ordered SrBr0.75Cl1.25 in Pm, No. 6 was studied in PET-OMAD-S+D3(BJ) (machine-learned potential), where its bulk modulus K equals 26 GPa.
HfCr2SiC4 in P3m1, No. 156 was studied in GGA-PBEsol, where its bulk modulus K equals 200 GPa.
MgGeN2 in R-3m, No. 166 was studied in GGA-PBEsol, where its bulk modulus K equals 198 GPa.
Within PET-MAD-S 1.6 (machine-learned potential), AgZn2AlSeS3 in Cm, No. 8 is found to have a bulk modulus K of 66 GPa.
Within GGA-PBEsol, Ta8Pd in I4/mmm is found to have a bulk modulus K of 212 GPa.
Na2InAlSe2S2 in C2, No. 5 was studied in PET-OMAD-S (machine-learned potential), where its bulk modulus K equals 26 GPa.
Within GGA-PBEsol, Cs4Mg2Zn2As3P in Fmm2, No. 42 is found to have a bulk modulus K of 19 GPa.
Al2InBNP3 in Cm, No. 8 was studied in MACE-MPA-0 (machine-learned potential), where its bulk modulus K equals 75 GPa.
Within GGA-PBEsol, MoCr8 in I4/mmm, No. 139 is found to have a bulk modulus K of 278 GPa.
H2AlCoO4 in Cm was studied in rVV10, where its bulk modulus K equals 112 GPa.
Within GGA-PBEsol, In3AlN2Sb2 in Pm, No. 6 is found to have a bulk modulus K of 70 GPa.
Within GGA-PBEsol, Ba2Ga4Se3STe4 in Pm, No. 6 is found to have a bulk modulus K of 27 GPa.
half-Heusler TiPtGe in F-43m was studied in r²SCAN, where its bulk modulus K equals 168 GPa.
Ca2ZnO3 in P-3m1, No. 164 was studied in rigid-ion Morse (force field), where its bulk modulus K equals 131 GPa.
Within GGA-PBEsol, PdCu2In in P4/mmm, No. 123 is found to have a bulk modulus K of 148 GPa.
Within LDA, TaSe2H in R3m, No. 160 is found to have a bulk modulus K of 56 GPa.
Within r²SCAN, Pb3SnO6 in R-3, No. 148 is found to have a bulk modulus K of 114 GPa.
Within PET-MAD-S 1.6 (machine-learned potential), CsRbLi4F6 in Cmmm, No. 65 is found to have a bulk modulus K of 50 GPa.
Sc2HfZn6 in P6/mmm, No. 191 was studied in GGA-PBEsol, where its bulk modulus K equals 99 GPa.
Within GGA-PBEsol, Ta2Co3Ni in R-3m, No. 166 is found to have a bulk modulus K of 270 GPa.
In3GaSe4I4 in P1, No. 1 was studied in PET-OMat-S+D3(BJ) (machine-learned potential), where its bulk modulus K equals 16 GPa.
Within PET-OMat-S (machine-learned potential), Hf3Zn in P4/mmm is found to have a bulk modulus K of 105 GPa.
Within GGA-PBEsol, AlB4N5 in I-4m2 is found to have a bulk modulus K of 335 GPa.
Within GGA-PBEsol, TiCoCuAl in Pmmm, No. 47 is found to have a bulk modulus K of 169 GPa.